scheelite-type WSrO4
functional: WC
remark: doubtful: it includes the strain energy of another functional's geometry
ΔHf: -2.80 eV atom⁻¹
measured: formation enthalpy -1621.3 kJ/mol (298 K)

scheelite-type NaO4I(001), 14.7 Å film
functional: PBEsol
EA: 6.23 eV

CdPbSTe (R3m)
functional: r2SCAN
unit cell dimension a: 4.246 Å
c: 20.90 Å
volumetric mass density: 7.318 g/cm^3
nearest-neighbor distance averaged over all atoms: 2.917 Å
min. internuclear distance: 2.783 Å

ordered Ga0.5Al1.5O3 (R3), neutral Al vacancy (site 1 of 3), 40-atom cell
functional: PBE
M_tot per cell: 2.999 μ_B
maximum site-projected spin moment: 0.353 μ_B

Ti (Fm-3m), (110) surface, 11.5 Å film
functional: r2SCAN
work function Φ: 3.29 eV
measured: Ti (P63/mmc): work function 4.1 eV (polycrystal, preferred literature value)

MoN(11-20) (P63/mmc), 4.3 Å film
functional: PBE
surface energy: 2.29 J m⁻²

Zr2HfSe5Te (Cm), 2D form, 1 layer
functional: PBE+D3(BJ)
energy of cleavage: 0.44 J m⁻²

ordered K1.5Na1.5BS3 (P-1), neutral Na vacancy (8-fold site), 28-atom cell
functional: PBEsol
average outward displacement of the defect's nearest neighbors: 0.088 Å
largest atomic shift in the host crystal: 0.576 Å

Na3N (P6/mmm)
functional: r2SCAN
unit cell dimension a: 4.401 Å
c: 4.726 Å

FeB (Cmcm)
functional: PET-OMat-S (machine-learned potential)
ΔHf: -0.38 eV atom⁻¹
measured: FeB (Pnma): formation enthalpy -71.1 kJ/mol (298 K)

ordered BaHf0.5Zr0.5O3 (P4/mmm)
functional: PBE
unit cell dimension a: 5.966 Å
c: 4.218 Å

NbTaCN(11-20) (R3m), 9.4 Å film
functional: PBE
theoretical electronic band gap: 0.00 eV

rock-salt BiY(110) (Fm-3m), 8.8 Å film
functional: PET-OMat-S (machine-learned potential)
surface energy: 0.87 J m⁻²

Y3LaP4(100) (I4/mmm), 5.8 Å film
functional: PBE
remark: doubtful
density of states within about 0.2 eV of the Fermi energy: 0.033 states/eV per atom

InSc2Y2N5 (C2/m), neutral N vacancy (next to 1 In, 3 Sc and 2 Y), 30-atom cell
functional: PBE
theoretical largest gap near EF: 0.301 eV
theoretical highest occupied to lowest unoccupied eigenvalue gap: 0.000 eV

AlBP2 (P-4m2)
functional: revPBE+D3
bulk modulus B0: 113 GPa

InBi2SbTe6 (Pm), 2D form, 1 layer
functional: HSE06
remark: doubtful
E_vac − E_VBM: 5.59 eV

rutile MoO2(001), 6.7 Å film
functional: r2SCAN
density of states within about 0.2 eV of the Fermi energy: 0.205 states/eV per atom

NiCoCaAs2 (I-4m2)
functional: PBEsol
unit cell dimension a: 3.988 Å
c: 10.02 Å
volumetric mass density: 6.412 g/cm^3
nearest-neighbor distance averaged over all atoms: 2.478 Å
min. internuclear distance: 2.319 Å

willemite-II Si3N4 (I-43d), O substituting for N, 6.25% O
functional: HSEsol
theoretical largest gap near EF: 4.914 eV
theoretical highest occupied to lowest unoccupied eigenvalue gap: 0.000 eV
measured: undoped Si3N4 (amorphous): band gap 5.0 eV (298 K)

Ga5AlN6 (P31m), neutral Ga vacancy (site 2 of 2), 36-atom cell, from the pure elements
functional: MACE-MPA-0 (machine-learned potential)
energy of formation: 6.26 eV

ordered CdSe0.5Te0.5 (R3m), under -1.2% of biaxial strain in the (0001) plane ({111} on the underlying cubic axes)
functional: PBE
unit cell dimension a: 4.479 Å
c: 22.41 Å

SbSI (Pnma), substitutional Cl on the S site, 1 in 8
functional: PBE+D3(BJ)
substitutional energy: 0.50 eV

Li2PdAl (F-43m), Ge substituting for Al, 1 in 8
functional: vdW-DF-cx
remark: doubtful
density of states within about 0.4 eV of the Fermi energy: 0.358 states/eV per atom